Relaxed structures from a DFT study of a free-standing 0.67 nm thick (100) film of NbP (I41md); 4 atomic layers, with 2.6 H atoms/nm² adsorbed in an ordered layer on the top face

They can include metastable forms, forms that only their symmetry keeps from distorting, and reference structures, such as a clean host or a free molecule. Many lattices were held, and may come from another functional.

A film (1 H, 8 Nb and 8 P atoms), relaxed in PBEsol:
17
Lattice="3.3501 0 0 0 11.4742 0 0 0 20" pbc="T T F"
P 3.346 1.793 7.474
P 1.671 10.277 7.609
Nb 1.671 5.978 7.836
Nb 3.346 8.467 7.794
Nb 1.671 2.881 9.017
Nb 3.346 11.423 9.086
P 3.346 4.845 9.222
P 1.671 7.75 9.432
P 3.346 1.96 10.639
H 3.346 6.712 10.892
P 1.671 10.641 10.926
Nb 1.671 5.738 11.063
Nb 3.346 8.639 11.091
Nb 1.67 2.761 12.28
Nb 3.346 0.283 12.352
P 3.345 4.573 12.601
P 1.671 7.648 12.711

A film (1 H, 8 Nb and 8 P atoms), relaxed in PBEsol:
17
Lattice="3.3501 0 0 0 11.4742 0 0 0 20" pbc="T T F"
P 3.346 1.839 7.395
P 1.672 10.255 7.542
Nb 1.671 6.003 7.779
Nb 3.346 8.46 7.802
Nb 1.671 2.913 8.94
Nb 3.346 11.454 8.982
P 3.346 4.885 9.193
P 1.671 7.698 9.471
P 3.346 1.984 10.561
P 1.671 10.677 10.794
Nb 1.671 5.672 10.97
Nb 3.346 8.719 11.02
Nb 3.346 0.27 12.243
Nb 1.671 2.754 12.227
P 3.346 4.559 12.483
P 1.671 7.643 12.538
H 1.67 7.542 13.961

A film (1 H, 8 Nb and 8 P atoms), relaxed in PBEsol:
17
Lattice="3.3501 0 0 0 11.4742 0 0 0 20" pbc="T T F"
P 3.346 1.848 7.388
P 1.671 10.278 7.506
Nb 1.671 6.015 7.685
Nb 3.346 8.478 7.719
Nb 1.671 2.945 8.917
Nb 3.346 11.452 8.971
P 3.346 4.925 9.118
P 1.671 7.707 9.381
P 3.346 2.005 10.528
P 1.671 10.591 10.777
Nb 1.671 5.703 10.938
Nb 3.346 8.625 11.006
Nb 3.346 0.256 12.147
Nb 1.671 2.761 12.242
P 3.346 4.59 12.452
P 1.671 7.543 12.551
H 3.347 1.868 13.281

A film (1 H, 8 Nb and 8 P atoms), relaxed in PBEsol:
17
Lattice="3.3501 0 0 0 11.4742 0 0 0 20" pbc="T T F"
P 3.33 1.753 7.364
P 1.655 10.163 7.473
Nb 1.655 5.89 7.662
Nb 3.33 8.36 7.686
Nb 1.655 2.819 8.918
Nb 3.33 11.343 8.933
P 3.33 4.807 9.109
P 1.655 7.594 9.346
P 3.33 1.865 10.516
P 1.655 10.482 10.733
Nb 1.655 5.615 10.92
Nb 3.33 8.521 10.965
Nb 3.33 0.153 12.177
Nb 1.655 2.62 12.208
P 3.33 4.421 12.355
P 1.655 7.471 12.529
H 1.655 0.844 13.172

A film (1 H, 8 Nb and 8 P atoms), relaxed in r2SCAN:
17
Lattice="3.3501 0 0 0 11.4742 0 0 0 20" pbc="T T F"
P 3.33 1.763 7.329
P 1.655 10.171 7.405
Nb 1.655 5.899 7.628
Nb 3.33 8.353 7.653
Nb 1.655 2.811 8.904
Nb 3.33 11.351 8.895
P 3.33 4.805 9.091
P 1.655 7.588 9.331
P 3.33 1.857 10.524
P 1.655 10.489 10.74
Nb 1.655 5.62 10.945
Nb 3.33 8.512 10.98
Nb 3.33 0.159 12.2
Nb 1.655 2.609 12.241
P 3.33 4.423 12.409
P 1.655 7.473 12.559
H 1.655 0.838 13.23
